Formula; System; Functional; Number of severed backbonds in the slab cell
Ge(111):H (one H per top Ge atom) after 2.4 nm⁻² of the H is displaced by Cl; 1.25 nm^2 surface supercell; r2SCAN+rVV10; 0